Relaxed structures from a DFT study of these cases:
- an N dangling bond (backed by two Si) with O in place of the N near the interface of Si3N4 on the polar faces of Al0.25Ga0.75N
- an N dangling bond (backed by two Si) near the interface of Si3N4 on the polar faces of Al0.25Ga0.75N

They can include metastable forms and reference structures, such as a clean host or a free molecule. Learned potentials proposed many of the starting structures, and made any amorphous part.

A periodic cell (Al20Ga55H20N145OSi50, charge +1, net moment 1 μB), relaxed in r2SCAN:
291
Lattice="11.4786 0 0 -0.4415 11.4701 0 -0.3003 -0.2072 23.7841" pbc="T T T"
H 7.182 10.317 0.02
N 10.17 1.177 0.454
N 0.036 6.624 0.54
N 9.165 4.402 0.678
N 6.97 1.986 0.805
N 3.819 2.717 0.834
N 0.732 3.509 0.831
N 6.078 5.028 0.769
N 2.117 8.896 0.836
N 10.552 9.671 0.815
N 4.298 11.085 0.776
N 1.623 0.412 0.934
N 3.09 5.8 0.941
N 8.295 7.364 0.92
N 5.232 8.041 0.907
N 7.447 10.42 0.991
Ga 8.72 2.495 1.234
Al 0.387 1.667 1.346
Ga 10.131 7.849 1.33
Al 9.23 10.949 1.304
Ga 6.527 0.284 1.432
Ga 3.345 0.894 1.433
Ga 5.672 3.192 1.407
Ga 10.941 4.865 1.399
Ga 7.826 5.567 1.446
Ga 1.784 7.047 1.374
Al 0.829 10.183 1.407
Ga 2.563 4.094 1.455
Al 4.75 6.268 1.451
Ga 6.977 8.627 1.54
Ga 3.892 9.332 1.489
N 8.782 2.509 3.249
N 9.214 10.928 3.222
N 0.344 1.746 3.262
N 10.956 4.839 3.31
N 10.094 7.835 3.29
N 0.851 10.071 3.318
N 6.516 0.202 3.377
N 3.478 0.951 3.38
N 5.647 3.32 3.364
N 2.563 4.051 3.403
N 7.815 5.54 3.369
N 4.813 6.325 3.372
N 1.727 7.107 3.371
N 6.938 8.607 3.448
N 3.887 9.317 3.416
Ga 1.672 0.439 3.914
Ga 10.084 1.233 3.934
Ga 6.988 2.011 3.927
Ga 9.193 4.279 3.948
Al 3.032 5.823 3.923
Ga 10.537 9.643 3.922
Ga 3.89 2.749 3.987
Ga 0.792 3.509 3.961
Al 6.077 5.054 3.975
Ga -0.041 6.603 3.988
Ga 8.323 7.336 3.972
Al 5.206 8.074 4.01
Al 2.128 8.851 3.992
Ga 7.444 10.428 3.966
Ga 4.332 11.139 4.031
N 1.685 0.454 5.889
N 10.089 1.219 5.89
N 6.98 1.953 5.902
N 3.886 2.744 5.933
N 0.767 3.536 5.92
N 9.245 4.293 5.901
N 6.098 5.038 5.863
N 2.991 5.836 5.852
N -0.037 6.551 5.942
N 8.328 7.353 5.911
N 5.183 8.123 5.893
N 2.156 8.845 5.897
N 10.528 9.645 5.877
N 7.415 10.448 5.92
N 4.36 11.123 5.985
Al 6.54 0.207 6.524
Ga 8.755 2.492 6.506
Ga 5.662 3.252 6.529
Ga 2.561 4.044 6.519
Al 10.975 4.795 6.518
Ga 7.867 5.551 6.493
Ga 4.766 6.314 6.515
Al 1.714 7.088 6.489
Ga 10.106 7.866 6.524
Ga 6.97 8.636 6.498
Al 3.885 9.359 6.52
Ga 0.824 10.138 6.542
Ga 9.204 10.909 6.535
Ga 3.445 0.956 6.558
Ga 0.376 1.729 6.551
N 6.532 0.207 8.433
N 10.987 4.783 8.419
N 7.822 5.546 8.433
N 1.723 7.085 8.385
N 6.94 8.617 8.447
N 3.917 9.321 8.414
N 3.417 0.992 8.528
N 0.413 1.692 8.529
N 8.754 2.494 8.453
N 5.626 3.276 8.496
N 2.606 3.998 8.489
N 4.82 6.307 8.482
N 10.102 7.902 8.471
N 0.842 10.183 8.521
N 9.209 10.907 8.491
Ga 9.194 4.304 9.022
Al 6.104 5.025 9.045
Ga -0.044 6.596 9.021
Ga 8.311 7.352 9.007
Al 5.218 8.083 9.024
Ga 10.084 1.227 9.104
Ga 6.979 1.988 9.081
Al 3.895 2.745 9.093
Ga 0.833 3.507 9.121
Ga 3.016 5.805 9.085
Ga 2.149 8.85 9.105
Ga 7.425 10.399 9.073
Ga 4.306 11.126 9.058
Al 1.712 0.445 9.164
Ga 10.555 9.684 9.178
N 9.191 4.307 10.95
N 6.127 4.996 10.949
N -0.019 6.636 10.949
N 8.341 7.374 10.921
N 5.208 8.077 10.917
N 3.903 2.751 11.007
N 7.432 10.402 11.039
N 4.263 11.039 11.005
N 1.684 0.445 11.098
N 10.069 1.29 11.054
N 7.039 1.972 11.062
N 0.817 3.489 11.137
N 2.965 5.825 11.055
N 2.177 8.793 11.08
N 10.557 9.745 11.203
Ga 10.96 4.863 11.519
Ga 4.787 6.269 11.548
Ga 6.467 0.156 11.577
Al 8.786 2.572 11.573
Ga 5.676 3.221 11.607
Ga 7.864 5.616 11.576
Ga 10.094 7.895 11.594
Ga 6.983 8.591 11.554
Al 3.924 9.259 11.599
Ga 3.474 0.947 11.708
Al 0.348 1.699 11.653
Ga 2.607 4.033 11.738
Al 1.664 7.063 11.672
Ga 9.133 11.016 11.742
Ga 0.937 10.105 11.855
H 0.231 1.538 13.238
H 3.719 1.118 13.285
N 6.114 0.002 13.415
N 8.934 2.945 13.383
N 10.777 5.203 13.448
N 6.976 8.283 13.447
N 8.058 5.771 13.501
N 4.99 6.112 13.462
N 9.989 7.814 13.492
N 1.406 7.116 13.558
N 4.054 8.688 13.557
N 5.594 3.138 13.749
N 2.997 4.245 13.697
N 9.04 -0.01 13.797
N 1.563 9.805 13.813
H 6.579 3.377 13.927
H -0.036 4.534 13.861
Si 9.135 4.565 13.934
H 4.252 9.626 13.947
Si 8.392 7.417 14.008
Si 5.487 7.634 14.048
Si -0.223 6.837 14.117
Si 4.63 4.656 14.244
H 0.457 2.678 14.29
Si 2.384 8.332 14.322
H 9.342 10.965 14.345
Si 5.652 1.335 14.438
Si 6.979 11.169 14.476
Si 8.857 1.713 14.555
N 0.545 3.418 15.004
N 7.283 1.374 15.144
Si 0.9 10.597 15.104
Si 2.134 3.958 15.174
N 1.541 0.807 15.353
N 10.678 10.656 15.529
N 9.19 4.325 15.605
N 3.33 2.799 15.723
N 8.465 7.864 15.715
N 4.67 0.507 15.752
N 10.109 1.846 15.759
N 5.691 7.662 15.758
N 6.591 10.181 15.788
N -0.384 6.802 15.869
Si 10.604 3.471 16.033
N 4.741 4.853 15.963
N 2.812 8.045 16.014
Si -0.091 0.814 16.125
Si 3.035 1.184 16.107
H 9.029 5.124 16.205
N 1.957 5.296 16.266
Si 7.039 8.595 16.305
N 1.291 10.03 16.746
Si 9.806 7.597 16.755
Si 4.378 7.951 16.753
Si 5.281 10.885 16.778
H 6.449 2.083 16.925
Si 4.575 3.375 16.857
Si 0.487 5.777 17.021
Si 3.459 5.427 17.071
Si -0.359 10.209 17.153
N 4.243 9.603 17.369
N 11.078 4.224 17.466
Si 2.51 9.176 17.46
N 5.713 2.377 17.574
H 6.822 6.055 17.687
N 2.607 1.377 17.757
N 10.306 8.928 17.795
N -0.118 0.335 17.852
N 9.406 6.447 17.948
N 6.859 0.139 18.028
N 3.498 4.011 18.038
N 4.075 6.725 17.965
N 7.085 8.785 18.015
H 1.962 0.675 18.1
H 8.761 2.146 18.474
N 0.606 6.764 18.451
Si 7.933 6.002 18.65
Si 7.386 10.38 18.733
Si 2.682 2.737 18.795
Si 10.063 3.898 18.91
Si 5.921 1.29 19.021
N 9.651 2.216 18.961
N 8.361 4.439 19.198
Si 10.569 6.525 19.24
N 2.12 8.856 19.193
Si 10.378 0.701 19.267
N 8.995 10.691 19.339
Si 10.12 9.308 19.503
Si 6.524 8.15 19.59
Si 4.292 6.303 19.696
N 4.994 -0.054 19.809
N 1.315 3.036 19.816
Si 1.61 7.277 19.804
N 10.938 4.984 19.931
N 3.844 2.301 19.95
N 5.426 4.912 20.01
N 2.576 5.87 20.126
N 7.504 6.869 20.103
N 4.915 7.954 20.136
N 6.415 2.49 20.228
N 9.899 7.785 20.183
N 6.679 9.787 20.189
N 2.152 0.332 20.341
Si 7.119 4.057 20.3
Si 1.733 10.076 20.434
Si 1.13 4.658 20.475
N -0.014 9.896 20.454
Si 3.784 0.746 20.649
Si 4.904 3.377 20.616
Si 4.808 9.766 20.669
Si 1.13 1.6 20.902
N 10.991 0.946 20.979
H -0.376 10.713 20.965
Si 8.697 7.369 21.337
N 0.708 7.365 21.419
H 0.171 8.232 21.385
N 3.163 9.903 21.528
Si 7.296 10.103 21.799
O 8.576 0.115 22.014
N 7.338 4.338 22.035
N 0.765 4.818 22.184
N 9.547 6.018 22.212
N 8.192 8.725 22.2
N 4.07 0.96 22.325
N 4.496 3.659 22.262
N 5.564 10.196 22.267
Si 9.798 1.208 22.384
N 1.662 2.295 22.389
N 10.082 3.008 22.369
H 5.458 6.147 22.395
Si -0.165 6.235 22.508
Si 8.947 4.393 22.691
Si 5.755 4.758 22.804
Si 4.068 10.856 22.817
Si 3.415 2.422 22.9
Si 0.352 3.335 22.892
H 1.892 8.667 23.599
H 10.202 9.439 23.575
H 7.935 7.32 23.693
H 4.962 7.883 23.669

A periodic cell (Al20Ga55H20N145OSi50), relaxed in r2SCAN:
291
Lattice="11.4786 0 0 -0.4415 11.4701 0 -0.3003 -0.2072 23.7841" pbc="T T T"
H 7.181 10.32 0.017
N 10.167 1.173 0.454
N 0.032 6.621 0.538
N 9.162 4.398 0.676
N 6.967 1.984 0.805
N 3.816 2.714 0.831
N 0.728 3.507 0.83
N 6.076 5.026 0.765
N 2.114 8.893 0.833
N 10.549 9.67 0.813
N 4.296 11.08 0.774
N 1.619 0.409 0.934
N 3.087 5.798 0.941
N 8.291 7.363 0.916
N 5.229 8.038 0.903
N 7.445 10.418 0.989
Ga 8.718 2.492 1.231
Al 0.384 1.665 1.344
Ga 10.128 7.846 1.326
Al 9.227 10.948 1.302
Ga 6.523 0.282 1.429
Ga 3.343 0.891 1.428
Ga 5.669 3.191 1.401
Ga 2.559 4.091 1.45
Ga 10.938 4.863 1.394
Ga 7.823 5.565 1.441
Al 4.749 6.265 1.445
Ga 1.779 7.044 1.37
Al 0.825 10.18 1.405
Ga 6.974 8.625 1.536
Ga 3.889 9.33 1.487
N 8.78 2.509 3.246
N 9.211 10.928 3.22
N 0.341 1.746 3.26
N 10.953 4.84 3.306
N 10.091 7.835 3.286
N 0.848 10.07 3.316
N 6.514 0.201 3.374
N 3.476 0.95 3.376
N 5.645 3.32 3.359
N 2.559 4.051 3.398
N 7.813 5.54 3.364
N 4.811 6.325 3.367
N 1.724 7.107 3.366
N 6.935 8.607 3.444
N 3.884 9.316 3.413
Ga 1.67 0.439 3.912
Ga 10.082 1.233 3.934
Ga 6.985 2.011 3.924
Ga 9.19 4.279 3.946
Al 3.029 5.823 3.919
Ga 10.534 9.643 3.922
Ga 3.887 2.749 3.984
Ga 0.79 3.509 3.959
Al 6.074 5.054 3.972
Ga -0.044 6.603 3.986
Ga 8.32 7.336 3.971
Al 5.203 8.074 4.008
Al 2.125 8.851 3.99
Ga 7.441 10.428 3.965
Ga 4.329 11.14 4.03
N 2.988 5.838 5.845
N 1.683 0.455 5.886
N 10.086 1.221 5.888
N 6.978 1.954 5.897
N 3.884 2.746 5.927
N 0.764 3.538 5.915
N 9.243 4.295 5.897
N 6.096 5.04 5.856
N -0.04 6.553 5.938
N 8.326 7.355 5.907
N 5.181 8.126 5.888
N 2.154 8.848 5.893
N 10.526 9.647 5.875
N 7.412 10.45 5.917
N 4.357 11.125 5.981
Al 6.537 0.209 6.526
Ga 8.751 2.494 6.508
Ga 5.659 3.255 6.53
Ga 2.558 4.046 6.52
Al 10.973 4.796 6.518
Ga 7.864 5.553 6.494
Ga 4.764 6.316 6.515
Al 1.712 7.091 6.488
Ga 10.104 7.869 6.527
Ga 6.967 8.638 6.501
Al 3.883 9.361 6.521
Ga 0.822 10.14 6.545
Ga 9.201 10.911 6.538
Ga 3.442 0.959 6.56
Ga 0.374 1.732 6.554
N 6.53 0.212 8.431
N 10.985 4.786 8.415
N 7.82 5.55 8.43
N 1.72 7.092 8.378
N 6.938 8.621 8.445
N 3.915 9.325 8.411
N 3.414 0.997 8.524
N 0.411 1.696 8.526
N 8.751 2.498 8.451
N 5.624 3.28 8.489
N 2.604 4.003 8.481
N 4.82 6.312 8.474
N 10.1 7.906 8.469
N 0.84 10.187 8.519
N 9.206 10.91 8.49
Ga 9.193 4.308 9.027
Al 6.101 5.029 9.048
Ga -0.045 6.599 9.024
Ga 8.309 7.356 9.012
Al 5.215 8.087 9.027
Ga 10.081 1.231 9.107
Ga 6.974 1.994 9.089
Al 3.891 2.753 9.101
Ga 0.835 3.513 9.131
Ga 3.014 5.811 9.088
Ga 2.147 8.853 9.11
Ga 7.421 10.404 9.08
Ga 4.302 11.13 9.063
Al 1.711 0.449 9.167
Ga 10.553 9.689 9.187
N 9.19 4.311 10.95
N 6.124 4.999 10.942
N -0.021 6.64 10.947
N 8.339 7.378 10.921
N 5.207 8.085 10.914
N 3.898 2.762 11.001
N 2.961 5.839 11.036
N 7.427 10.408 11.042
N 4.259 11.046 11.004
N 1.682 0.451 11.094
N 10.064 1.293 11.052
N 7.035 1.978 11.061
N 0.814 3.492 11.131
N 2.176 8.803 11.078
N 10.554 9.751 11.207
Ga 10.963 4.864 11.525
Ga 6.461 0.164 11.588
Al 8.782 2.577 11.577
Ga 5.665 3.227 11.629
Ga 7.856 5.618 11.582
Ga 4.779 6.271 11.556
Ga 10.095 7.897 11.601
Ga 6.98 8.594 11.562
Al 3.925 9.265 11.606
Ga 3.472 0.966 11.709
Al 0.347 1.704 11.654
Al 1.666 7.068 11.675
Ga 2.6 4.055 11.782
Ga 9.127 11.022 11.753
Ga 0.94 10.113 11.867
H 0.223 1.51 13.232
H 3.724 1.123 13.287
N 6.093 0.006 13.42
N 8.941 2.944 13.383
N 6.979 8.284 13.45
N 10.791 5.2 13.452
N 8.072 5.771 13.498
N 5.006 6.112 13.453
N 1.393 7.148 13.548
N 9.991 7.817 13.495
N 4.057 8.693 13.556
N 5.574 3.143 13.725
N 2.951 4.277 13.656
N 9.022 -0.005 13.8
N 1.575 9.828 13.813
H 6.548 3.394 13.938
H -0.018 4.534 13.869
Si 9.145 4.565 13.934
H 4.258 9.628 13.949
Si 8.394 7.416 14.007
Si 5.489 7.62 14.044
Si -0.215 6.84 14.116
Si 4.554 4.658 14.21
H 0.445 2.653 14.292
Si 2.383 8.34 14.316
Si 5.604 1.343 14.444
H 9.321 10.969 14.35
Si 6.957 11.182 14.482
Si 8.839 1.72 14.562
N 0.552 3.389 15.003
N 7.26 1.384 15.141
Si 2.173 3.901 15.12
Si 0.899 10.602 15.107
N 1.529 0.805 15.37
N 10.673 10.646 15.529
N 9.2 4.319 15.602
N 3.371 2.741 15.706
N 8.465 7.859 15.716
N 4.659 0.465 15.768
N 10.095 1.835 15.766
N 5.69 7.657 15.756
N 6.589 10.179 15.789
N 4.708 4.841 15.943
N -0.383 6.793 15.869
Si 10.616 3.458 16.026
N 2.808 8.044 16.008
Si -0.097 0.808 16.128
Si 3.025 1.179 16.139
H 9.041 5.113 16.207
N 1.95 5.254 16.249
Si 7.036 8.591 16.298
Si 4.372 7.931 16.75
Si 4.541 3.349 16.836
Si 9.807 7.587 16.75
N 1.287 10.022 16.75
Si 5.269 10.867 16.778
H 6.427 2.071 16.919
Si 0.499 5.752 17.006
Si 3.444 5.398 17.056
Si -0.364 10.2 17.15
N 4.245 9.579 17.386
N 11.071 4.21 17.467
Si 2.51 9.165 17.455
N 5.701 2.372 17.576
H 6.813 6.049 17.688
N 2.597 1.352 17.787
N 10.305 8.917 17.796
N -0.137 0.32 17.854
N 9.4 6.437 17.944
N 6.857 0.126 18.03
N 4.057 6.706 17.957
N 7.086 8.776 18.013
N 3.496 4.007 18.053
H 2.037 0.616 18.191
N 0.607 6.746 18.445
H 8.762 2.134 18.461
Si 7.928 5.994 18.646
Si 7.383 10.369 18.731
Si 2.673 2.734 18.789
Si 10.058 3.887 18.906
Si 5.92 1.286 19.007
N 9.639 2.204 18.973
N 8.354 4.431 19.196
Si 10.567 6.512 19.228
N 2.111 8.846 19.195
Si 10.37 0.688 19.266
N 8.989 10.677 19.35
Si 10.117 9.296 19.5
Si 6.516 8.139 19.581
Si 4.28 6.288 19.68
N 4.987 -0.057 19.81
N 1.299 3.027 19.818
Si 1.605 7.265 19.798
N 10.928 4.975 19.931
N 3.813 2.304 19.976
N 5.424 4.909 20.02
N 2.569 5.862 20.135
N 7.5 6.863 20.1
N 4.908 7.942 20.129
N 6.401 2.483 20.227
N 9.9 7.772 20.178
N 6.671 9.775 20.187
Si 7.107 4.05 20.294
N 2.146 0.317 20.363
Si 1.728 10.062 20.44
Si 1.123 4.649 20.47
N -0.02 9.885 20.461
Si 4.893 3.374 20.611
Si 3.778 0.744 20.65
Si 4.803 9.757 20.662
Si 1.125 1.594 20.901
N 10.985 0.937 20.983
H -0.382 10.704 20.967
Si 8.694 7.361 21.328
N 0.703 7.36 21.422
H 0.164 8.225 21.383
N 3.162 9.887 21.534
Si 7.293 10.092 21.793
O 8.571 0.106 22.018
N 7.335 4.329 22.033
N 0.759 4.812 22.183
N 9.542 6.013 22.213
N 8.193 8.717 22.197
N 4.068 0.95 22.33
N 4.495 3.654 22.265
N 5.563 10.185 22.267
Si 9.796 1.201 22.378
N 1.657 2.288 22.392
N 10.078 3.001 22.37
H 5.46 6.146 22.396
Si -0.17 6.23 22.502
Si 8.943 4.387 22.685
Si 5.753 4.754 22.795
Si 4.066 10.846 22.812
Si 3.413 2.417 22.894
Si 0.348 3.33 22.889
H 1.889 8.665 23.596
H 10.197 9.437 23.572
H 7.934 7.322 23.689
H 4.959 7.884 23.666

A periodic cell (Al20Ga55H20N145OSi50, charge -2), relaxed in r2SCAN:
291
Lattice="11.4786 0 0 -0.4415 11.4701 0 -0.3003 -0.2072 23.7841" pbc="T T T"
N 10.178 1.22 0.421
N 0.05 6.615 0.531
N 9.178 4.376 0.681
N 7.473 10.324 0.661
N 6.097 4.998 0.789
N 2.116 8.876 0.839
N 10.565 9.66 0.778
N 4.253 11.056 0.8
N 1.633 0.407 0.949
N 6.971 1.947 0.85
N 3.842 2.701 0.853
N 0.808 3.531 0.862
N 5.238 8.013 0.919
N 3.113 5.79 0.991
N 8.321 7.316 0.968
Ga 8.739 2.45 1.156
Al 9.194 10.95 1.165
Ga 6.583 0.174 1.263
Al 0.384 1.669 1.306
Ga 10.131 7.832 1.31
Ga 3.358 0.885 1.443
Ga 5.688 3.16 1.409
Ga 10.954 4.845 1.385
Ga 7.845 5.542 1.449
Ga 1.788 7.027 1.369
Al 0.831 10.176 1.397
Ga 2.604 4.076 1.486
Al 4.783 6.249 1.456
Ga 7.013 8.637 1.468
Ga 3.9 9.3 1.494
N 9.209 10.915 3.145
N 0.353 1.742 3.249
N 8.791 2.498 3.228
N 6.534 0.154 3.286
N 10.964 4.83 3.308
N 10.113 7.829 3.288
N 0.855 10.062 3.313
N 3.487 0.94 3.394
N 5.655 3.302 3.374
N 2.581 4.039 3.433
N 7.825 5.516 3.384
N 4.833 6.309 3.385
N 1.734 7.096 3.376
N 6.946 8.603 3.409
N 3.888 9.295 3.424
Ga 7.001 1.968 3.85
Ga 1.675 0.434 3.893
Ga 10.084 1.215 3.884
Ga 0.798 3.499 3.949
Ga 9.2 4.254 3.934
Al 3.047 5.817 3.915
Ga 8.327 7.328 3.93
Ga 10.528 9.643 3.885
Ga 7.455 10.414 3.915
Ga 3.905 2.734 3.994
Al 6.091 5.032 3.976
Ga -0.036 6.593 3.981
Al 5.225 8.065 3.991
Al 2.129 8.841 3.986
Ga 4.36 11.123 3.99
N 1.688 0.446 5.881
N 10.093 1.206 5.862
N 6.984 1.932 5.865
N 3.892 2.734 5.939
N 0.77 3.529 5.916
N 9.252 4.282 5.897
N 6.104 5.026 5.865
N 2.996 5.833 5.852
N -0.034 6.543 5.941
N 8.331 7.347 5.889
N 5.192 8.116 5.881
N 2.158 8.84 5.893
N 10.527 9.642 5.855
N 7.421 10.44 5.891
N 4.371 11.114 5.962
Al 6.548 0.197 6.503
Ga 3.452 0.943 6.544
Ga 0.375 1.722 6.535
Ga 8.754 2.476 6.479
Ga 5.676 3.234 6.515
Ga 2.566 4.038 6.513
Al 10.978 4.786 6.512
Ga 7.875 5.545 6.478
Ga 4.774 6.307 6.507
Al 1.717 7.083 6.484
Ga 10.106 7.863 6.506
Ga 6.978 8.632 6.48
Al 3.893 9.354 6.503
Ga 0.821 10.133 6.528
Ga 9.204 10.903 6.517
N 6.533 0.204 8.418
N 8.752 2.489 8.436
N 10.988 4.78 8.414
N 7.823 5.544 8.424
N 1.722 7.086 8.379
N 6.941 8.616 8.435
N 3.917 9.319 8.401
N 3.417 0.987 8.516
N 0.41 1.69 8.517
N 5.63 3.271 8.484
N 2.607 3.997 8.481
N 4.824 6.306 8.474
N 10.101 7.902 8.458
N 0.838 10.179 8.509
N 9.206 10.904 8.479
Ga 9.193 4.299 9.016
Al 6.103 5.021 9.043
Ga -0.046 6.595 9.018
Ga 8.31 7.35 9.003
Al 5.218 8.082 9.02
Ga 10.08 1.225 9.097
Ga 6.977 1.985 9.081
Al 3.895 2.744 9.092
Ga 0.837 3.506 9.124
Ga 3.017 5.805 9.088
Ga 2.149 8.85 9.104
Ga 7.422 10.398 9.073
Ga 4.307 11.124 9.055
Al 1.71 0.441 9.154
Ga 10.552 9.683 9.179
N 9.187 4.307 10.944
N 6.121 4.995 10.942
N -0.025 6.638 10.944
N 8.336 7.376 10.915
N 5.204 8.082 10.909
N 10.059 1.289 11.046
N 3.895 2.757 10.996
N 2.959 5.837 11.038
N 7.422 10.406 11.04
N 4.259 11.043 10.999
N 1.674 0.443 11.077
N 7.033 1.973 11.057
N 0.812 3.488 11.128
N 2.173 8.803 11.077
N 10.549 9.748 11.203
Ga 10.961 4.862 11.526
Ga 6.457 0.162 11.598
Al 0.345 1.698 11.646
Al 8.779 2.575 11.577
Ga 5.661 3.22 11.632
Ga 7.854 5.617 11.583
Ga 4.779 6.27 11.563
Ga 10.088 7.894 11.605
Ga 6.976 8.589 11.562
Al 3.922 9.263 11.607
Ga 3.461 0.958 11.704
Al 1.661 7.068 11.678
Ga 2.599 4.051 11.788
Ga 9.121 11.02 11.76
Ga 0.934 10.113 11.874
H 0.226 1.498 13.222
H 3.653 1.096 13.276
N 6.089 0.013 13.431
N 8.932 2.947 13.382
N 10.785 5.205 13.45
N 6.971 8.286 13.448
N 8.068 5.776 13.498
N 5.002 6.118 13.461
N 1.381 7.157 13.547
N 9.979 7.821 13.498
N 4.047 8.701 13.554
N 5.567 3.139 13.725
N 2.944 4.284 13.661
N 9.016 -0.008 13.804
N 1.546 9.834 13.822
H 6.54 3.39 13.937
H -0.026 4.538 13.877
Si 9.14 4.569 13.935
Si 8.383 7.425 14.025
H 4.247 9.634 13.953
Si -0.225 6.847 14.127
Si 5.483 7.63 14.06
Si 4.548 4.66 14.218
H 0.444 2.652 14.307
Si 2.369 8.351 14.324
H 9.316 10.973 14.364
Si 5.612 1.341 14.479
Si 6.951 11.177 14.502
Si 8.837 1.722 14.568
N 0.543 3.403 15.001
N 7.263 1.386 15.149
Si 2.166 3.906 15.133
Si 0.869 10.604 15.126
N 1.51 0.807 15.388
N 9.197 4.327 15.6
N 10.646 10.652 15.554
N 3.362 2.739 15.705
N 8.453 7.868 15.729
N 4.657 0.463 15.78
N 10.097 1.844 15.753
N 5.685 7.675 15.767
N 6.585 10.184 15.81
N 4.703 4.831 15.943
N -0.397 6.801 15.875
Si 10.607 3.461 16.034
N 2.796 8.06 16.003
Si -0.117 0.81 16.16
Si 3.015 1.179 16.151
H 9.031 5.116 16.21
N 1.939 5.259 16.263
Si 7.033 8.604 16.355
Si 4.542 3.336 16.844
Si 9.794 7.599 16.776
Si 4.36 7.937 16.76
N 1.256 10.02 16.756
Si 5.279 10.87 16.829
H 6.454 2.076 16.967
Si 0.482 5.762 17.027
Si 3.441 5.391 17.066
Si -0.393 10.211 17.188
N 4.225 9.584 17.389
N 11.066 4.205 17.473
Si 2.493 9.179 17.46
N 5.687 2.349 17.584
H 6.841 5.974 17.613
N 2.595 1.36 17.795
N 10.267 8.932 17.829
N -0.164 0.339 17.878
N 4.049 6.704 17.945
N 9.398 6.44 17.957
N 6.837 0.098 18.091
N 3.5 3.997 18.054
N 7.074 8.769 18.059
H 2.062 0.618 18.223
N 0.571 6.781 18.444
Si 7.914 5.964 18.62
Si 2.683 2.734 18.814
Si 10.062 3.889 18.917
Si 7.317 10.35 18.906
N 9.644 2.224 19.017
Si 5.921 1.276 19.053
N 8.369 4.433 19.227
N 2.075 8.873 19.176
Si 10.359 0.702 19.323
Si 10.54 6.546 19.27
N 8.957 10.698 19.422
Si 10.045 9.316 19.544
H 8.816 2.204 19.621
Si 6.475 8.114 19.634
Si 4.262 6.287 19.687
N 1.318 3.064 19.826
Si 1.592 7.295 19.781
N 4.991 -0.068 19.869
N 10.947 5.001 19.933
N 3.804 2.293 20.01
N 5.391 4.918 20.037
N 2.547 5.882 20.092
N 7.45 6.788 20.059
N 4.85 7.889 20.149
N 6.372 2.532 20.196
N 9.804 7.793 20.23
N 2.136 0.34 20.347
Si 7.106 4.075 20.32
N 6.603 9.682 20.301
Si 1.68 10.085 20.432
Si 1.147 4.688 20.461
N -0.065 9.911 20.462
Si 4.89 3.376 20.616
Si 3.771 0.725 20.68
Si 4.825 9.708 20.71
Si 1.151 1.632 20.915
N 11.038 0.986 21.009
H -0.412 10.736 20.978
H 0.133 8.26 21.343
Si 8.596 7.222 21.353
N 0.678 7.399 21.383
N 3.046 9.867 21.528
O 8.398 1.444 21.675
N 7.369 4.379 22.046
N 0.903 4.91 22.186
N 9.592 5.987 22.202
H 7.991 10.855 22.158
Si 9.818 1.548 22.263
N 4.537 3.623 22.288
N 4.047 0.903 22.364
N 1.72 2.335 22.399
N 10.305 3.214 22.431
H 5.426 6.122 22.432
N 7.861 8.254 22.409
N 5.353 9.96 22.383
Si -0.14 6.248 22.479
Si 7.094 9.769 22.532
Si 9.003 4.407 22.694
Si 5.78 4.743 22.814
Si 3.926 10.757 22.833
Si 3.452 2.398 22.911
Si 0.49 3.443 22.919
H 10.29 9.414 23.539
H 1.896 8.651 23.601
H 7.941 7.371 23.698
H 4.948 7.878 23.682
